{"compound": "TiO2 in the rutile structure with Ge occupying 1 of the Ti sites in 8 formula units", "system": "relaxed to zero stress", "method": "PBEsol", "remark": "not checked against measurements", "E − [0.875 E(rutile TiO2) + 0.125 E(rutile GeO2)] [meV per formula unit]": 26.8}
{"compound": "rutile-type TiO2–GeO2 superlattice with (100) interfaces", "system": "7/1 cation-layer stacking, stress-free", "method": "LDA", "remark": "not checked against measurements", "E − [0.875 E(rutile TiO2) + 0.125 E(rutile GeO2)] [meV per formula unit]": 2.2}